First-principles data

1. tetragonal LaPt2Ge2 in I4/mmm, tetragonal: r²SCAN formation energy -0.9 eV per atom
2. orthorhombic Li2CrO4 in Cmcm, orthorhombic: r²SCAN density 2.89 g/cm³, energy above competing phases 26 meV/atom, cohesive energy 4.69 eV/atom [experiment: Li2CrO4 (phenacite structure, R-3): density = 2.426 g/cm³]